DFT results

| formula | symmetry | system | functional | p-orbital spin population in the atom's PAW sphere [electrons] |
|---|---|---|---|---|
| wurtzite AlN | P63mc | Li on Al's site next to S on N's site, charge +1, spin 1, about Cs symmetry, nucleus: Li with 4 N at 1.87 to 2.34 Å, 1 S at 2.27 Å and 1 Al at 2.55 Å, part of the defect, 2.1 Å from the atom with the most spin | HSE06 | 0.006 |